First-principles data

NaBiH6 in R-3, -1.5% biaxial strain in the (0001) plane by DFT-PBEsol (remark: doubtful) → DOS near E$_{F}$ (about ±0.2 eV) 0.077 states/eV per atom
Sc$_{5}$In$_{2}$N$_{7}$ in Immm, -2.4% uniaxial strain along [100] by DFT-PBEsol → maximum distance from Sc to its first-shell neighbors 2.283 angstrom, mean transverse strain ε$_{trans}$ 0.528 %
GdMo$_{2}$Co$_{10}$ in Immm by PBE+U → V/N 12.8 Å³ per atom
ordered Hf$_{0.5}$Ti$_{0.5}$O$_{2}$ in P2$_{1}$, +1% uniaxial strain along [100] by DFT-PBE (remark: doubtful) → electron effective mass 4.34 m0